formula  system  method  remark  result
polar orthorhombic (Pca21) Hf0.5Zr0.5O2 with Be on 3.12% of the cation sites and compensating vacancies on 1.56% of the O sites  (111) film at +2% biaxial strain, one quasi-random Zr16Hf15BeO63 cell, uniform polarization reversal with the polar and spacer layers swapping roles  r2SCAN+rVV10  not checked against measurements; another path to the same state is lower  switching barrier 67.7 meV per formula unit
polar orthorhombic (Pca21) Hf0.5Zr0.5O2 with Sc on 3.12% of the cation sites and H on 1.56% of the anion sites  stress-free, one quasi-random Zr16Hf15ScO63H cell, lowest unconstrained path found for polarization reversal in 32 formula units  DFT-PBEsol  not checked against measurements  switching barrier 53.7 meV per formula unit
Li/Hf co-substituted wurtzite AlN with cation-site fractions of 8.33% Li and 16.7% Hf  stress-free, single Al36Hf8Li4N48 special quasirandom structure, collective polarization reversal through the hexagonal-BN-like intermediate  DFT-r2SCAN  not checked against measurements  switching barrier 113.4 meV per formula unit; energy of the reversed state relative to the start, with the dopants left in place 3.4 meV per formula unit; spontaneous polarization (half the charge switched along c) 120.1 μC/cm²
HfO2:Ce (Pca2₁, Ce on 12.5% of cation sites)  ε = +2% (biaxial), (111) film, Hf28Ce4O64 SQS supercell, uniform P reversal along the tetragonal-mediated path  DFT-r2SCAN  not checked against measurements  switching barrier 43.4 meV per formula unit; energy of the reversed state relative to the start, with the dopants left in place -2.4 meV per formula unit; spontaneous polarization (half the charge switched along c) 41.0 μC/cm²